Task: estimate the r2SCAN+rVV10 result for Mg2Sc2Se5 (C2/m).
Answer: crystal density 4.37 g/cm3, energy above the convex hull of competing phases 7 meV atom⁻¹ and cohesive energy 4.59 eV/atom

Task: estimate the r2SCAN+rVV10 result for Ge3As6S (P2/m).
Answer: crystal density 4.59 g/cm3, energy above the convex hull of competing phases 26 meV atom⁻¹ and cohesive energy 3.45 eV/atom

Q: What does r2SCAN+rVV10 give for BiCu4O3 (P-1)?
A: The crystal density is 7.99 g/cm3, the energy above the convex hull of competing phases is 70 meV atom⁻¹ and the cohesive energy is 4.12 eV/atom.

Task: estimate the GGA-PBEsol result for Ti3Mo (Immm).
Answer: crystal density 6.19 g/cm3, energy above the convex hull of competing phases 16 meV atom⁻¹ and Fermi-level density of states 1.36 per eV per atom